DFT results

- Y2Al3InN6 [C2/m, #12]: PBEsol hole effective mass mh* harmonically averaged over directions 0.483 mₑ
- Sb2SeSI2 [Pmc2_1, #26]: PBE+D3 hole effective mass mh* harmonically averaged over directions 0.600 mₑ, formation energy referenced to the Pnma phases of SbSeI and SbSI 4.435 meV per atom
- Cs2MnHF5 [I4mm, #107]: revPBE (remark: doubtful) hole effective mass mh* harmonically averaged over directions 7.444 mₑ
- GaInS3 [R-3, #148]: PBEsol hole effective mass mh* harmonically averaged over directions 0.617 mₑ, Voigt–Reuss–Hill shear modulus 28.53 GPa, Young's modulus (Voigt–Reuss–Hill average) 77.10 GPa, elastic modulus C11 138.7 GPa, elastic modulus C12 77.19 GPa, elastic modulus C13 53.55 GPa
- CdMg3O4 [Amm2, #38]: PBEsol hole effective mass mh* harmonically averaged over directions 1.244 mₑ, Voigt–Reuss–Hill shear modulus 29.96 GPa, Young's modulus (Voigt–Reuss–Hill average) 82.23 GPa, ω_max(Γ) of the simulation cell 593.8 cm^-1, Poisson's ratio (Hill) 0.372, longitudinal wave velocity of the polycrystalline aggregate 6.203 km/s
- Hg2In3GaSe8 [C2, #5]: r2SCAN hole effective mass mh* harmonically averaged over directions 0.279 mₑ, formation energy referenced to the I-4 phases of HgIn2Se4 and HgGa2Se4 2.790 meV per atom
- SnSiO4 [Pc, #7]: PBE (remark: doubtful) hole effective mass mh* harmonically averaged over directions 4.831 mₑ
- SrAlInS4 [Ama2, #40]: WC (remark: doubtful) hole effective mass mh* harmonically averaged over directions 0.950 mₑ
- GeSiO4 [P21]: LDA (remark: doubtful) hole effective mass mh* harmonically averaged over directions 2.734 mₑ
- ScBi3O4Se2 [Amm2]: PBE hole effective mass mh* harmonically averaged over directions 0.650 mₑ, ω_max(Γ) of the simulation cell 543.9 cm^-1
- HfSiO4 [I-4m2]: r2SCAN (remark: doubtful) hole effective mass mh* harmonically averaged over directions 4.073 mₑ
- In2GaAl3P6 [P31m, #157]: PBE hole effective mass mh* harmonically averaged over directions 0.300 mₑ, formation energy referenced to the P3m1 phases of InAlP2 and GaAlP2 -4.184 meV per atom
- SnGe2O6 [C2]: PBEsol (remark: doubtful) hole effective mass mh* harmonically averaged over directions 5.236 mₑ
- HgZn2Te3 [P3m1, #156]: PBEsol (remark: doubtful: the gap is so narrow that the bands may be inverted) hole effective mass mh* harmonically averaged over directions 0.068 mₑ
- P-AuBr, two-dimensional (2D) nanosheet, 3 layers: rev-vdW-DF2 (remark: doubtful) hole effective mass mh* harmonically averaged over directions 0.432 mₑ
- Al2InGaSb4 [P-42m]: mBJ hole effective mass mh* harmonically averaged over directions 0.166 mₑ
- HfSn3Se3S5 [Cm, #8]: LDA (remark: doubtful: the gap is so narrow that the bands may be inverted) hole effective mass mh* harmonically averaged over directions 0.404 mₑ
- Zn2SiGeN4 [Pc, #7]: SCAN hole effective mass mh* harmonically averaged over directions 0.717 mₑ
- Al8Te3Se3S2 [Pm, #6]: r2SCAN+D3(BJ) hole effective mass mh* harmonically averaged over directions 0.339 mₑ
- SnSiGe4N8 [Pm]: PBEsol (remark: doubtful) hole effective mass mh* harmonically averaged over directions 4.053 mₑ
- WMo3S8 [Cm, #8]: PBE hole effective mass mh* harmonically averaged over directions 0.715 mₑ
- W2MoS3Se3 [Cm, #8]: r2SCAN+rVV10 hole effective mass mh* harmonically averaged over directions 0.695 mₑ
- Hf2Si3GeN8 [Cm, #8]: PBE hole effective mass mh* harmonically averaged over directions 0.965 mₑ
- 2H-SnS2, two-dimensional (2D) nanosheet, 4 layers: PBE+D3(BJ) hole effective mass mh* harmonically averaged over directions 1.948 mₑ
- Y2Al4InGaN8 [C2/m, #12]: r2SCAN hole effective mass mh* harmonically averaged over directions 0.547 mₑ
- CaMgCo4O8 [Amm2, #38]: r2SCAN+rVV10 (remark: doubtful) hole effective mass mh* harmonically averaged over directions 6.840 mₑ
- BiSbI6 [R3, #146]: PBE+D3 hole effective mass mh* harmonically averaged over directions 1.337 mₑ
- Cs5AgSe2S [Cm, #8]: PBE hole effective mass mh* harmonically averaged over directions 2.303 mₑ, formation energy referenced to the P31m phases of Cs5AgSe3 and Cs5AgS3 -0.243 meV per atom
- CsRb3Ga4S8 [C2, #5]: PBE hole effective mass mh* harmonically averaged over directions 3.562 mₑ, formation energy referenced to the C2/c phases of CsGaS2 and RbGaS2 2.333 meV per atom
- YScInN3 [I4mm, #107]: PBE hole effective mass mh* harmonically averaged over directions 0.376 mₑ, Voigt–Reuss–Hill shear modulus 99.66 GPa, Young's modulus (Voigt–Reuss–Hill average) 247.8 GPa, elastic modulus C11 321.7 GPa, elastic modulus C12 60.19 GPa
- Zn5S2Se2Te [R3m, #160]: PBEsol hole effective mass mh* harmonically averaged over directions 0.251 mₑ
- K3Na2Cl5 [Immm, #71]: PBEsol hole effective mass mh* harmonically averaged over directions 1.820 mₑ, Voigt–Reuss–Hill shear modulus 11.21 GPa, Young's modulus (Voigt–Reuss–Hill average) 28.56 GPa